{"compound": "Sc3InS(201) slab", "space_group": "Pnma", "method": "RPBE", "remark": "on the In side of (201), next to Sc", "dissociation barrier of adsorbed H2 (RPBE) [eV]": 0.10, "RPBE energy of the H2 dissociation transition state relative to the gas-phase molecule and clean surface [eV]": -0.11, "RPBE energy of H2 fragments coadsorbed on neighboring sites [eV]": -1.33}